Calculated properties

β-Si3N4(0001) surface terminated with 6.0 Si-H and 6.0 NH groups per nm², reaction Si-H* + Ru(EtCp)2 → Si-Ru(EtCp)* + EtCpH (Ru(EtCp)2 = bis(ethylcyclopentadienyl)ruthenium), lateral cell area: 1.50 nm²
functional: r2SCAN+rVV10
length of the new Ru-Si bond in the product: 2.36 Å

Si(100) (2×1) reconstructed surface with every dimer atom capped by one Cl, reaction RuCp2 → Ru(C5H5)* + C5H5* (opening one of the surface's Si-Si bonds; RuCp2 = bis(cyclopentadienyl)ruthenium), lateral cell area: 1.18 nm²
functional: r2SCAN+rVV10
length of the new Ru-Si bond in the product: 2.47 Å
length of the new C-Si bond in the product: 1.92 Å